Formula & Space group & Case & observed & Method & Remark & Result \\
\hline
NiCo$_2$Ru$_2$ & I4mm, #107 & - & - & GGA-PBEsol & - & electronic DOS in a window of about ±0.2 eV centered on the Fermi energy 1.445 states/eV per atom; spin polarisation of the electronic states near the Fermi level -0.50 %; Hill-averaged shear modulus G$_H$ 151.9 GPa; Young's modulus (Voigt–Reuss–Hill average) 379.8 GPa; elastic constant C$_{11}$ 457.7 GPa; elastic constant C$_{12}$ 105.6 GPa \\
ordered Zr$_{0.5}$Ti$_{0.5}$Ir$_3$ & Fm$\bar{3}$m, #225 & - & - & TM & - & electronic DOS in a window of about ±0.2 eV centered on the Fermi energy 0.717 states/eV per atom \\
ScZr4TiPb4 & P4/m & - & - & r2SCAN+SOC & - & electronic DOS in a window of about ±0.2 eV centered on the Fermi energy 0.873 states/eV per atom \\
MnIr3Pd & Imm2 & on the lattice of MnCo3Pd & - & r²SCAN & - & electronic DOS in a window of about ±0.2 eV centered on the Fermi energy 0.841 states/eV per atom \\
Zr5NbC2As2 & Amm2 & - & - & vdW-DF2 & doubtful & electronic DOS in a window of about ±0.2 eV centered on the Fermi energy 0.392 states/eV per atom \\
Au$_3$ZrSr$_2$Sb$_4$ & P$\bar{4}$m2, #115 & - & - & AM05 & - & electronic DOS in a window of about ±0.2 eV centered on the Fermi energy 0.476 states/eV per atom \\
Ti4RuCu3 & Pmm2 & - & - & MGGAC & - & electronic DOS in a window of about ±0.2 eV centered on the Fermi energy 0.732 states/eV per atom \\
PdIr$_4$Sc$_5$ & P4/mmm, #123 & - & - & GGA-PBEsol & - & electronic DOS in a window of about ±0.2 eV centered on the Fermi energy 0.318 states/eV per atom \\
Co & Pm$\bar{3}$n, #223 & - & Co (phase not stated): ordered moment = 1.71 μB (for Co, net of 3d and 4s parts, neutron diffraction) & OFR2 & - & electronic DOS in a window of about ±0.2 eV centered on the Fermi energy 1.177 states/eV per atom; spin polarisation of the electronic states near the Fermi level -78.18 %; largest on-site spin moment 1.744 μB \\
SnTi$_3$ & Pm$\bar{3}$m, #221 & +3.38% [110]/[001] shear strain & - & HISS & - & electronic DOS in a window of about ±0.2 eV centered on the Fermi energy 0.778 states/eV per atom; E(ε) − E(0) 6.177 meV per atom; shear stress 3.562 GPa \\
In4AlN3Sb2 & Cm & - & - & r2SCAN+SOC & - & electronic DOS in a window of about ±0.2 eV centered on the Fermi energy 0.139 states/eV per atom \\
GaZnCuIr & I$\bar{4}$m2, #119 & -1.2% (001) biaxial strain & - & LDA & - & electronic DOS in a window of about ±0.2 eV centered on the Fermi energy 0.314 states/eV per atom; average band velocity magnitude at E$_F$ 6.994 10⁵ m/s \\